First-principles data

Q: What does HISS give for AlGa2InN2P2 (space group Pm, No. 6)?
A: The energy of mixing from Ga3AlN2P2 and In3AlN2P2 in the Amm2 structure is 18.75 meV/atom.